Simulation summary

KCu<sub>2</sub>Se<sub>2</sub> in I4/mmm, no. 139; DFT-PBEsol; lowest Γ-point phonon frequency excluding acoustic modes (imaginary reported as negative): 88.76 cm-1
TiTaC2 in Pmmn; PET-MAD-S 1.6 (machine-learned potential); lowest Γ-point phonon frequency excluding acoustic modes (imaginary reported as negative): 105.4 cm-1
Ruddlesden-Popper Sr2TiO4 in I4/mmm, -0.75% biaxial strain in the (100) plane; DFT-r2SCAN; lowest Γ-point phonon frequency excluding acoustic modes (imaginary reported as negative): 120.1 cm-1
fluorite-type tin dioxide; DFT-PBEsol; lowest Γ-point phonon frequency excluding acoustic modes (imaginary reported as negative): 313.5 cm-1